First-principles data

Within r2SCAN+rVV10, AgMgCdInTe4 in I-4, tetragonal is found to have an incompressibility of 42 GPa.